Computed values

[r2SCAN] low-density amorphous InGaZnO4 (5.53 g/cm³), Ga atom (bonded to 4 O; 3.29 Å from the defect) at an O vacancy (charge 0; the missing O was bonded to 1 In, 1 Ga and 1 Zn; nearest metals Ga at 1.5 Å, Zn at 1.7 Å, In at 2.1 Å, Ga at 2.8 Å and Ga at 3.3 Å) (remark: not checked against measurements; a learned potential made the glass; with the core hole its sign may differ): ΔEB(Ga 1s, initial state) with respect to the pristine-film Ga average = -0.08 eV, Ga 1s binding energy shift without final-state effects, relative to the same atom in the absence of the defect = -0.06 eV
[r2SCAN] amorphous oxide of In and Zn in the atomic ratio 5:1, In atom (neighbours O at 2.03, 2.09, 2.10, 2.13 and 2.32 Å; nearest metal In at 3.10 Å; 2.57 Å from the defect) at interstitial H (charge +1; as a hydroxyl; nearest metals In at 2.6 Å, In at 2.7 Å, In at 2.9 Å, In at 3.0 Å and In at 3.2 Å) (remark: such values missed their lab check, which had only other elements; a learned potential made the glass): nuclear quadrupole interaction constant C_Q(¹¹⁵In) = -302 MHz, ηQ = 0.38
[LAK on r2SCAN geometries] amorphous oxide with a metal composition of In:Ga:Zn = 3:1:2, In atom (neighbours O at 2.06, 2.12, 2.16 and 2.18 Å; H at 1.87 Å; nearest metal Zn at 3.08 Å; 1.87 Å from the defect) at an O vacancy holding one H (charge +1; as H on metal; the missing O was bonded to 3 In; nearest metals In at 2.1 Å, In at 2.2 Å, In at 2.6 Å, Zn at 3.3 Å and Zn at 3.5 Å) (remark: such values missed their lab check, which had only other elements; a learned potential made the glass): nuclear quadrupole interaction constant C_Q(¹¹⁵In) = 97 MHz, ηQ = 0.79
[HSE06-D3(BJ)//r2SCAN+rVV10] H-precovered 4H-SiC(000-1) surface with bilayer steps, bare only where the reaction needs open sites, reaction SiCl4(g) → SiCl3* + Cl* (dissociative adsorption) at two neighbouring atoms of a step's edge (bare Si and bare Si), 2.62 nm² cell (remark: not checked against measurements; a structure isn't fully relaxed; its electronic state is in doubt): reactant adsorption energy (negative if bound) = -0.58 eV, product energy referenced to the separated reactants = -3.54 eV
[r2SCAN] (22-43)[1-100] symmetric tilt grain boundary in hcp Hf: smallest Hf-Hf interatomic spacing = 2.84 Å
[rev-vdW-DF2] reaction SiH3CH3* → CH3* + SiH3* on Si-terminated IrSi(011) (axes b < a < c) precovered with 3.2 (Cp) per nm², 1.57 nm² cell (remark: this method missed its lab check on clean surfaces' barriers; only an estimate, as no saddle converged; the clean surface's cell may differ in width; it binds differently on the clean surface): ΔETS relative to the clean surface (gas-phase reference for both) = 0.47 eV
[HISS] oxygen vacancy in amorphous indium–gallium oxide (In:Ga atomic ratio 2:1), 180-atom sample no. 6, Fermi level at the conduction band minimum, against ½O2 (remark: a learned potential made the glass; not checked against measurements; corrected for the glass's own relaxation): min. E_f over sites (charge state +2) = 2.24 eV
[r2SCAN + spin-orbit coupling] MgZn2-type Os2Lu (remark: not checked against measurements): Fermi surface area (both spin channels included) = 23.7 Å⁻², average Fermi velocity = 2.85 ×10⁵ m/s, Fermi-level DOS per atom = 1.01 states/(eV atom)
[RPBE-D3//r2SCAN+rVV10] EtSH adsorbed on aminated monoclinic HfO2(001), with 3.8 bridging NH2 and 3.8 bridging OH per nm², coverage 0.95 per nm², intact (remark: not checked against measurements; the surface is metastable, as it has a lower form): energy of adsorption, negative when adsorption is favorable = -0.55 eV
[r2SCAN-D4//ωB97X-D3(BJ)] dissociation of gaseous CF3CF=CH2 into CF3CFCH and H, parent molecule: 2,3,3,3-tetrafluoropropene (remark: not checked against measurements): BDE at 0 K = 4.71 eV
[PBEsol on r2SCAN geometries] RuAl in Pm-3m, Ta migration by the vacancy mechanism, on Al's site, paired with a vacancy of Al, rich limits set by the pure elements or spontaneous vacancies, ignoring other compounds (remark: the same calculation in r2SCAN missed its lab check; the vacancy wasn't relaxed in its final electronic state; diffusion in real samples may be far faster): Q with thermal equilibrium vacancies (Ru-rich limit) = 6.64 eV, Q with thermal equilibrium vacancies (Al-rich limit) = 7.90 eV
[r2SCAN+rVV10 on rescaled r2SCAN geometries] RuSi in Pm-3m, sulfur trapped by the ruthenium vacancy, S next to 6 Si and 2 Ru, including the vacancy's formation, S taken from H2S with release of H2, removed Ru referred to the pure element (remark: not checked against measurements): solution energy without ZPE correction = 5.22 eV, ZPE-corrected solution energy (ZPE from r2SCAN) = 5.14 eV
[r2SCAN+rVV10] isolated slab with 6 metal-atom layers built from bulk ferroelectric Pca21 Hf0.5Zr0.5O2 in the (100) orientation, polar axis c, Hf and Zr in alternate planes, 1×2 cell, bare, doped with 2 Gd for Hf and 1 O vacancy per 51 Å² cell, dopants in the outermost cation layer at the face with the lower vacuum level before doping (remark: not checked against measurements; the doped film is only metastable): ⟨ECoN⟩ of Gd = 4.65, average bond length d_avg at the Gd site = 2.232 Å, average q_Bader(Gd) = 2.08 e, minimum Gd–Gd separation = 3.80 Å, separation of the closest Gd–V_O pair = 2.39 Å, average change in bond vectors far from the dopants = 0.02 Å
[LDA on r2SCAN+rVV10 geometries] MFM capacitor at V = 0 (film: Pca21 Hf0.5Zr0.5O2 (001), both electrodes: TiN (111) with Ti termination), 8 cation planes thick, ordered alloy, rock-salt TiN strained to fit the film, abrupt single-domain model, polarization counted from cubic fluorite, with 1 O removed for each outermost cation at its top interface (remark: not checked against measurements; an energy is sensitive to spin): energy asymmetry between the polar states, E(Pup) − E(P_down) = 0.05 J/m²
[TASK] As on Ga's site near the interface of Al2O3 on As-terminated In0.5Ga0.5As(001), 8.3 Å into the In0.5Ga0.5As from interface 1, the upper As-terminated (001) face of In0.5Ga0.5As against Al2O3 (remark: one site in one model; shallow levels aren't counted): stable charge state at the VBM of In0.5Ga0.5As = 2 e, q(EF = E_CBM), In0.5Ga0.5As = 0.00 e
[ωB97M-V/SMD//B3LYP-D4 with 12 explicit outer waters] the aqueous equilibrium [Co(NH3)(H2O)5]²⁺ ⇌ [Co(NH3)(OH)(H2O)4]⁺ + H⁺ (remark: this method missed its lab check; the method's mean absolute error on like measurements is 1.6 log units; a structure keeps a stray imaginary mode): pKa (25 °C) = 8.5, standard Gibbs free energy change for the reaction at 25 °C = 48.8 kJ mol⁻¹
[r2SCAN+rVV10] initially clean AlN(10-10) with 9.7 adsorbed HBr molecules per nm², 0.93 nm² cell (remark: a rebuilt layer, which a real surface needn't reach; from a provisional projection): bond-averaged H-N ICOHP for added H atoms with N coordination number 1 = -8.62 eV, ICOBI bond index of the H–N bonds, averaged over added H with N coordination number 1 = 0.82
[detailed balance with unit sticking on r2SCAN+rVV10//rev-vdW-DF2] SiH(CH3)3/Ru(0001) (remark: the same calculation in rev-vdW-DF2 missed its lab check on binding energies): log10 of the thermal desorption rate constant k_des in s⁻¹ at 200 °C = 9.6, log10 of the thermal desorption rate constant k_des in s⁻¹ at 300 °C = 10.5, log10 of the thermal desorption rate constant k_des in s⁻¹ at 400 °C = 11.1
[PBEsol] D022 Al3Nb in I4/mmm, D022 structure (remark: not checked against measurements): product of bulk resistivity and electron mean free path for current along a, with constant mean free path = 80.0 ×10⁻¹⁶ Ω m², c-axis ρ₀λ figure of merit in the constant-mean-free-path approximation = 57.0 ×10⁻¹⁶ Ω m², orientation-averaged ρ₀λ figure of merit in the constant-mean-free-path approximation = 70.5 ×10⁻¹⁶ Ω m²
[r2SCAN+rVV10//rev-vdW-DF2] MoOF4/Mo(321) (remark: the same calculation in rev-vdW-DF2 missed its lab check on binding energies; some starts fell apart, so it may be short-lived): harmonic ΔG_ads at 200 °C, 10 Pa = -3.74 eV, harmonic ΔG_ads at 300 °C, 10 Pa = -3.46 eV, harmonic ΔG_ads at 400 °C, 10 Pa = -3.19 eV
[ωB97M-V//ωB97X-D3(BJ)] reactant complex of the gas-phase reaction Ru(C2H5)Cp(CO) + HOSiH2OSiH2OH → RuH(OSiH2OSiH2OH)(C2H5)Cp(CO), singlet; second reactant: a molecular model of a pair of neighbouring silanols; surface modeled: silica (remark: not checked against measurements): H_rel (298 K, separated reactants as zero) = -41.9 kJ mol⁻¹
[ωB97X-D3(BJ)] gaseous Hf(MeCp)Me(OMe)⁺, singlet, cation of: methoxo(methyl)(methylcyclopentadienyl)hafnium: energy of zero-point vibrations = 5.165 eV
[r2SCAN+rVV10] non-crystalline SiO2 with 4.1 surface OH groups per square nanometer, reaction [C4H7O2]* + Ru(EtCp)2 → EtCp* + [C4H7O2]Ru(EtCp) (Ru(EtCp)2 = bis(ethylcyclopentadienyl)ruthenium) at a full inhibitor layer of butanoic acid (bound by nPrCOOH + OH* → C4H7O2* + H2O; 3.4 per nm²), 1.45 nm² cell (remark: not checked against measurements; one patch of a glass that a learned potential made; the separated products may be too high; the slab has a lower form): ΔE_rxn (separated reactants → separated products) = 3.22 eV
[r2SCAN] β-Ga2O3 (C2/m) with Si on 8.33% of the Ga sites (3.2×10²¹ cm⁻³), periodic array of neutral dopants, site beside 4 O, at the undoped r2SCAN lattice (remark: not checked against measurements): average relative change in lattice parameter for an unconstrained cell = 0.244 %, lattice strain along a if the cell were freed = 0.802 %, lattice strain along b if the cell were freed = -0.081 %, lattice strain normal to a and b if the cell were freed = 0.012 %, ratio of linear lattice strain to dopant concentration, ε/N = 0.77 Å³, calculated lattice-strain contribution to the doping-induced band gap change = -0.058 eV
[HSE06] Pt(111)/m-HfO2(010)/Pt(111) stack with an interstitial O, 9.6 Å from the electrode's outer plane at interface 2, in the monoclinic HfO2, 9.4×10¹³ per cm² (remark: one site in one model; a lone defect's would differ; includes a false magnetism of the electrode; far spins add noise; only one void was searched; not checked against measurements): defect formation energy for electrons exchanged with the electrode Fermi level, with respect to O2 molecules = 0.85 eV
[ωB97X-D3(BJ)] encounter complex of RhCl(PF3) and H2 en route to the oxidative-addition product RhH2Cl(PF3) in the gas phase, triplet: ΔS(298 K, 1 bar) relative to separated reactants = -89.0 J/(mol K), sum of Hirshfeld charges on the atoms of the first reactant = -0.07 e, net spin population on the first reactant fragment = 1.94
[r2SCAN] antimony-doped silicon (Fd-3m) with a substitutional dopant concentration of 3.9×10²⁰ cm⁻³ (0.781 at.%), periodic array of neutral dopants, at the undoped r2SCAN lattice, no spin-orbit coupling (remark: the same calculation in HSE06 missed its lab check): calculated bandgap shift of the undoped host with the same number of added electrons and a uniform compensating background = -0.004 eV, electron optical mass in the jellium-doped pure host at equal carrier density = 0.337 m_e, bare plasma energy of the jellium-doped host at the same electron density = 1.26 eV
[r2SCAN+rVV10] unsupported (112) nanosheet comprising 8 cationic layers of t-Hf0.5Zr0.5O2 (P42/nmc), indexed on a 3.6 × 3.6 × 5.2 Å cell, Hf and Zr in alternate planes, with 3 × (O replaced by NH) on each face per 37 Å² cell (remark: not checked against measurements): cation-plane spacing d(1–2), numbered from the outermost plane, mean of top and bottom = 1.552 Å, cation-plane spacing d(2–3), numbered from the outermost plane, mean of top and bottom = 1.889 Å, cation-plane spacing d(3–4), numbered from the outermost plane, mean of top and bottom = 1.827 Å, cation-plane spacing d(4–5), numbered from the outermost plane, mean of top and bottom = 1.792 Å
[harmonic transition-state theory on optB88-vdW//rev-vdW-DF2] reaction Ti(Cp)* → Ti(cyclo[CCHCHCHCH])* + H* on Si-terminated C49-TiSi2(021) (axes a < c < b) (remark: the same calculation in rev-vdW-DF2 missed its lab check on barriers): log10(kf/s⁻¹) at 200 °C = -8.5, log10(kf/s⁻¹) at 300 °C = -4.8, log10(kf/s⁻¹) at 400 °C = -2.2, log10 of the site-normalized backward rate constant in s⁻¹ at unit coverages, 300 °C = -1.7
[HSE06 (partly with r2SCAN force constants) + T-matrix and Boltzmann transport] monoclinic Ga2O3, substitutional As on the Ga site (As_{Ga}), octahedral Ga site, neutral, 1e20 defects/cm³, averaged over directions (remark: the same calculation in r2SCAN missed its lab check): κ_lat(200 K) = 22.9 W/m·K, κ_lat(400 K) = 10.7 W/m·K, κ_lat(600 K) = 7.16 W/m·K
[rev-vdW-DF2//r2SCAN+rVV10] originally unterminated anatase TiO2(101) in which 3.4 oxygen atoms per nm² have each been exchanged for 2 chlorine, 1.16 nm² cell: vacuum level offset between the modified and unmodified surfaces (modified minus unmodified), referenced to the bulk-like region of the slab = 1.09 eV
[r2SCAN] a C dangling bond (backed by three Si) near the interface of SiO2 on the polar faces of 4H-SiC (model 4), 0.8 Å into the 4H-SiC from interface 2, the C face, (000-1), of 4H-SiC against SiO2, total charge 0, reaction: C• + H2 → C-H + H (remark: one path at one site in one model; the products have a lower arrangement; the same calculation in HSE06 missed its lab check): reverse activation energy = 0.15 eV, energy change of the reaction (products minus reactants) = -0.04 eV